Computed values

crystal & space group & functional & static dielectric constant & measured \\
\hline
half-Heusler ThRhSb & - & r²SCAN & 25.7 & - \\
wurtz-stannite Li$_{2}$CdSiS$_{4}$ & - & r²SCAN & 7.3 & - \\
rhombohedral tungstia & R3c & r²SCAN+U & 40.2 & WO3 (P21/c): static permittivity = 300 \\
PbICl & C2/m & r²SCAN+rVV10 & 34.6 & - \\